Task: estimate the ωB97M-V//r2SCAN+rVV10 result for Si(nPr)(OMe)3 adsorbed on β-Si3N4(0001) with 6.0 NH2 and 6.0 NH per nm² (non-dissociative adsorption, θ = 0.67 nm⁻²) (remark: not checked against measurements).
Answer: adsorption energy (negative if bound) -0.81 eV

Task: estimate the r2SCAN+rVV10 result for one magnesium atom on an unsupported 1T-TiS2 monolayer with two sulfur vacancies, one on each side, at the closest possible distance (relaxed adsorption geometry).
Answer: Bader charge of Mg 1.67 e, shortest Mg-S distance 2.31 Å and shortest Mg-Ti distance 3.16 Å

Task: estimate the r2SCAN meta-GGA result for a Zn atom (bonded to 4 O; 3.97 Å from the defect) at interstitial H (charge -1; as a hydroxyl; nearest metals Ga at 2.4 Å, Zn at 2.5 Å, Zn at 2.5 Å, Zn at 2.6 Å and Zn at 3.0 Å) in amorphous ternary oxide containing gallium and zinc in a mole ratio of 1 to 5 (remark: such values missed their lab check; a learned potential made the glass; it may ionize in a larger cell; metals trap two of the electrons, and in HSE06 such forms are almost never as stable as charge +1; includes a lasting rearrangement of the glass).
Answer: quadrupole coupling C_Q of ⁶⁷Zn -13.7 MHz and field-gradient asymmetry η 0.32

Task: estimate the DFT (PBEsol) result for Nb segregant at the coincidence interface between Mo(110) and β-Si3N4(0001) (interfacial solute density of one atom per 1.05 nm², 15:2 surface cells in coincidence at 19.5°, Si3N4 side strained by 3.6% and 1.5%) (remark: not checked against measurements; an idealized interface, with no sites tried inside the Si3N4).
Answer: segregation energy from a substitutional site in bulk Mo (negative if bound) (most stable site) -0.58 eV

Task: estimate the rev-vdW-DF2//r2SCAN+rVV10 result for the reaction HfCl4 → HfCl3* + Cl* (dissociative adsorption) on bare TiN(100) (1.16 nm² cell) (remark: not checked against measurements).
Answer: adsorption energy before reaction (negative if bound) -3.20 eV

Task: estimate the r2SCAN meta-GGA result for an In atom (bonded to 5 O; 3.88 Å from the defect) at interstitial H (charge -1; as H on metal; nearest metals Zn at 1.7 Å, Ga at 1.7 Å, Zn at 2.3 Å, Zn at 2.7 Å and Ga at 3.1 Å) in a-InGaZnO (In:Ga:Zn = 4:1:1) (remark: not checked against measurements; a learned potential made the glass; usually not the lowest form at this charge; without the cell's charged background, about 0.2 eV higher per unit of positive charge; with the core hole its sign may differ).
Answer: initial-state In 1s binding-energy shift (relative to its element's mean in the defect-free film) -0.06 eV and initial-state In 1s binding-energy shift (relative to the same atom without the defect) -0.15 eV

Q: What does PBE0-D3(BJ)/SMD//B3LYP-D4 give for the wet-etch step in which H3PO4 in water breaks the Si-N bond of the SiCN cluster model Si(NH2)3-NHCH3 (microsolvated by 3 extra waters, 1 mol/L etchant, associative route) (remark: this method missed its lab check)?
A: The Gibbs energy of the third intermediate relative to the separated reactants (adduct, 25 °C) is -87.9 kJ/mol, the Gibbs energy of the fourth transition state relative to the separated reactants (Si-N breaks, 25 °C) is -46.6 kJ/mol and the Gibbs energy of the product complex relative to the separated reactants (25 °C) is -149.5 kJ/mol.

Q: What does r2SCAN meta-GGA give for an O atom (bonded to 3 In and 1 Zn; 3.57 Å from the defect) at interstitial H (charge +1; as a hydroxyl; nearest metals In at 2.6 Å, Zn at 2.6 Å, In at 2.7 Å, In at 3.1 Å and In at 3.2 Å) in amorphous ternary oxide containing indium and zinc in a mole ratio of 2 to 1 (remark: not checked against measurements; a learned potential made the glass; includes a lasting rearrangement of the glass; without the cell's charged background, about 0.2 eV higher per unit of positive charge; with the core hole its sign may differ)?
A: The initial-state O 1s binding-energy shift (relative to its element's mean in the defect-free film) is 0.44 eV and the initial-state O 1s binding-energy shift (relative to the same atom without the defect) is 0.21 eV.

Q: What does HSE06 (partly with r2SCAN force constants) + T-matrix give for Ru on C's site in 3C-SiC (F-43m) (neutral) (remark: not checked against measurements; from a small supercell, whose images affect the defect strongly)?
A: The resonant phonon-scattering frequency is 3.1 THz.

Q: What does scalar-relativistic CCSD(T) give for a neutral Fe atom interacting with a neutral Ag atom in vacuum (state: lowest found, energy reference: free atoms) (remark: not checked against measurements; less sure, as one determinant describes the pair poorly)?
A: The interaction energy (1.4 Å apart) is 23.33 eV, the interaction energy (2 Å apart) is 0.754 eV and the interaction energy (2.2 Å apart) is -0.326 eV.

Task: estimate the DFT (PBEsol) result for the Si adatom on the Si termination of C40-NbSi2(10-12) (lowest-energy termination, no surface reconstruction) (remark: not checked against measurements; this ideal face wouldn't be stable in equilibrium).
Answer: effective formation energy (against the bulk, stoichiometric crystal at 300 °C) 0.00 eV

Task: estimate the r2SCAN meta-GGA result for a Ga atom (bonded to 4 O; 3.74 Å from the defect) at an O vacancy (charge 0; the missing O was bonded to 2 In, 1 Ga and 1 Zn; nearest metals Ga at 1.4 Å, In at 2.0 Å, Zn at 2.5 Å, In at 2.7 Å and Zn at 3.2 Å) in amorphous InGaZnO4 (a-InGaZnO4) (remark: such values missed their lab check; a learned potential made the glass).
Answer: quadrupole coupling C_Q of ⁷¹Ga 20.4 MHz and field-gradient asymmetry η 0.30

Task: estimate the r2SCAN meta-GGA result for a cadmium-on-aluminum substitution in ordered Ga0.125Al0.875N (Cm, No. 8) (ordered compound, not a random alloy, Wyckoff site 2a, 4 × N at d_avg = 1.90 Å).
Answer: distance from the Cd atom to its nearest neighbour, N (charge 0) 2.14 Å, displacement of the Cd atom from the lattice site (charge 0) 0.04 Å, distance from the Cd atom to its nearest neighbour, N (charge -1) 2.18 Å and displacement of the Cd atom from the lattice site (charge -1) 0.03 Å

Q: What does r2SCAN+rVV10 give for the etch step (*Si)3Si• + Cl2(g) → (*Si)3SiCl + Cl(g) (the dangling bond taking Cl from Cl2) on (111)-oriented silicon in which every top surface atom carries one H atom (1.15 nm² surface cell) (remark: not checked against measurements; other bonds change too; without the halogen atom's spin-orbit coupling)?
A: The reaction energy (from the separated reactants to the separated products) is -1.72 eV and the reaction energy (from the separated reactants to the adsorbed products, before desorption) is -3.27 eV.

Task: estimate the RPBE on rescaled rev-vdW-DF2 geometries result for chlorine incorporated substitutionally at one site in the highest atomic plane of the stepped ruthenium (10-15) surface (Cl moves off-site on relaxation) (remark: the same calculation in rev-vdW-DF2 missed its lab check on pure metals).
Answer: substitution energy (Cl taken from gaseous HCl minus ½ H2, Ru returned to solid Ru) -0.87 eV and segregation energy (from the like site 3.9 Å deep, negative if this site is favored) -5.62 eV

Task: estimate the transition-state theory on ωB97M-V//r2SCAN+rVV10 result for the reaction Ru(EtCp)2 → Ru(EtCp)* + EtCp* (Ru(EtCp)2 = bis(ethylcyclopentadienyl)ruthenium) on bare amorphous Al2O3 (1.11 nm² cell, gas at 10 Pa) (remark: r2SCAN+rVV10 missed its lab check on sticking probabilities; includes a rearrangement of the surface; one patch of a glass that a learned potential made; the product can fall back, so it assumes a further step that takes 1 s; the saddle covers only part of the step).
Answer: log10 of the net rate per site in s⁻¹, ignoring competing reactions (150 °C) -22.3, log10 of the net rate per site in s⁻¹, ignoring competing reactions (250 °C) -17.9, log10 of the net rate per site in s⁻¹, ignoring competing reactions (350 °C) -16.0 and log10 of the net rate per site in s⁻¹, ignoring competing reactions (450 °C) -15.7

Task: estimate the DD-PBE0 on HSE06 geometries result for the carbon–phosphorus complex (C_O–P_Si) in quartz (SiO2) (P3_221, No. 154) (charge 0, spin 1/2, about C1 symmetry, nucleus: O with 1 P at 1.58 Å and 1 Si at 1.65 Å, 2.64 Å from the atom with the most spin).
Answer: isotropic ¹⁷O hyperfine coupling a -8.09 MHz, axial ¹⁷O hyperfine coupling b (A∥ = a + 2b) -5.18 MHz, quadrupole coupling eQVzz/h of ¹⁷O -7.14 MHz and net spin on the atom (in its Voronoi cell) 0.026 electrons

Q: What does transition-state theory with Eckart tunneling on CCSD(T)//ωB97X-D3(BJ) give for the gas-phase ligand exchange Ti(CH3)Cl3 + Si2H6 → TiH(CH3)Cl2 + SiH3SiH2Cl (remark: not checked against measurements; its basis overbinds saddles with such heavy atoms, so the barrier is probably too low)?
A: The log10 of the rate constant in cm³ molecule⁻¹ s⁻¹ (100 °C, high-pressure limit) is -30.8, the log10 of the rate constant in cm³ molecule⁻¹ s⁻¹ (200 °C, high-pressure limit) is -27.4, the log10 of the rate constant in cm³ molecule⁻¹ s⁻¹ (300 °C, high-pressure limit) is -25.1 and the log10 of the rate constant in cm³ molecule⁻¹ s⁻¹ (400 °C, high-pressure limit) is -23.6.

Task: estimate the r2SCAN+SOC + Boltzmann transport with a constant relaxation time result for hexagonal Laves phase WBe2 (r2SCAN-relaxed structure) (remark: the same calculation in r2SCAN missed its lab check on Hall coefficients for a constant mean free path; the mean Hall coefficient's sign depends on the scattering that is assumed).
Answer: ordinary weak-field Hall coefficient at 295 K (negative if electron-like) (field along a) -3.50 ×10⁻¹⁰ m³/C, ordinary weak-field Hall coefficient at 295 K (negative if electron-like) (field along c) -2.17 ×10⁻¹⁰ m³/C and ordinary weak-field Hall coefficient at 295 K (negative if electron-like) (averaged over directions) -3.06 ×10⁻¹⁰ m³/C

Task: estimate the ωB97M-V/SMD//B3LYP-D4 with no outer waters result for [AuCl3(H2O)] dissolved in water (four-coordinate square planar, total spin 0).
Answer: intrinsic atomic orbital charge on Au 1.20 e, mean intrinsic atomic orbital charge per Cl ligand -0.47 e, intrinsic atomic orbital charge on the water ligand 0.22 e and intrinsic atomic orbital charge on the most positive H 0.458 e

Task: estimate the CCSD(T)//ωB97X-D3(BJ) result for gaseous GeHBr2 (name: dibromogermyl radical) (remark: not checked against measurements).
Answer: vertical ionization energy 8.86 eV, adiabatic ionization energy 7.90 eV, vertical electron affinity 2.32 eV, adiabatic electron affinity 3.15 eV and anion vertical detachment energy 3.74 eV

Task: estimate the optB88-vdW//r2SCAN+rVV10 result for the reaction O-H* + MoCl5 → O-MoCl4* + HCl at a full inhibitor layer of aniline (bound by aniline + OH* → C6H6N* + H2O; 4.2 per nm²) on amorphous HfO2 with 6.7 OH per nm² (1.19 nm² cell) (remark: not checked against measurements; one patch of a glass that a learned potential made).
Answer: transition-state energy (relative to the separated reactants) 1.73 eV, shift of the transition-state energy by the inhibitor (inhibited less uninhibited surface, each at its best site) 3.61 eV, reaction energy (from the separated reactants to the adsorbed products) 0.17 eV and reaction energy (from the separated reactants to the separated products) 0.60 eV

Task: estimate the rev-vdW-DF2 result for an adlayer of SiF on Ru/Si-terminated CsCl-type RuSi(110) (0.97 nm² cell) (remark: the surface itself rearranges; at best metastable in rev-vdW-DF2; a forced packing, past saturation).
Answer: work function (15.4 per nm²) 6.99 eV and mean Bader charge per adsorbate (15.4 per nm²) 0.25 e

Q: What does HSE06 on r2SCAN geometries give for a Ga atom (bonded to 4 O; 3.83 Å from the defect) at interstitial H (charge +1; as a hydroxyl; nearest metals Ga at 2.5 Å, Ga at 2.5 Å, Ga at 2.7 Å, Ga at 2.7 Å and Ga at 2.8 Å) in amorphous In-Ga-Zn oxide (In:Ga:Zn = 1:4:1) (remark: such values missed their lab check; a learned potential made the glass)?
A: The quadrupole coupling C_Q of ⁷¹Ga is 8.8 MHz.